DFT results

According to r2SCAN, In12Sb(PF6)11F6 in P-3m1 has a formation enthalpy of -2.60 eV atom⁻¹. According to HSE06, YSc15Ge16O56 in R-3m has a computed band gap E_g of 5.60 eV. At the r2SCAN level, K6Zn4O6(O2) in P-1, no. 2 shows a formation enthalpy of -1.38 eV atom⁻¹. At the r2SCAN+rVV10 level, Hf5O2 in C2/c, no. 15 shows a ρ_calc of 13.55 g/cm³, an energy relative to the most stable decomposition products of 15 meV atom⁻¹, a cohesive energy per atom of 7.28 eV atom⁻¹ and a density of states at the Fermi energy of 0.26 per eV per atom. At the r2SCAN level, the (123) surface of La3Pt4Zn7 in Immm shows a specific surface energy of 0.98 J m-2. According to r2SCAN+rVV10, AgFeMo2O8 in C2/m, no. 12 has a ρ_calc of 4.63 g/cm³, an energy relative to the most stable decomposition products of 44 meV atom⁻¹ and a cohesive energy per atom of 5.35 eV atom⁻¹. According to r2SCAN, MoNi9Zn2 in P4/mmm, no. 123 has a shear modulus μ of 99 GPa and a Young's modulus of 257 GPa. According to r2SCAN, HfZrZnN in Cmcm, no. 63 has a V/N of 15.3 Å3/atom.